First-principles data

Crystal; Symmetry; Functional; Remark; Theoretical VBM–CBM gap [eV]; measured
Gd3Ru; No. 62; r2SCAN; -; 0.0; -
Sr2PbTiO6; No. 14; HSE06; -; 3.2; -
ordered In1.5Ga0.5Sn; No. 65; r2SCAN; -; 0.0; -
C7H11MnN5O7; No. 2; HSE06; -; 3.8; -
Tl6PbBr8; No. 148; HSE06; -; 3.6; -
BaNdReN4; No. 11; HSE06; 4f levels left out; 3.1; -
AgRhSnS4; No. 74; HSE06; -; 1.6; -
SrFeRuGe2; No. 119; r2SCAN; -; 0.0; -
Na2CoAgH6; No. 164; HSE06; -; 2.8; -
RhSbAs; No. 14; r2SCAN; -; 0.4; band gap = 0.4 eV (ceramic, 300 to 500 K, thermal gap, approximate, resistivity vs temperature)
Rb2CrCl3F; Immm; HSE06; -; 2.7; -
Tl2ZnCl4; No. 11; HSE06; -; 4.5; -
Sr2RuCuN; No. 123; r2SCAN; -; 0.0; -
GaSn2Sb; No. 122; HSE06; -; 0.0; -
CsCu2Mn3Te6; No. 12; HSE06; -; 0.0; -
Rb2NaEuF6; No. 87; HSE06; -; 5.2; -